Ta1 V2 W3 (P4/mmm, no. 123)
functional: GGA-PBEsol
atomic volume: 15.0 Å³/atom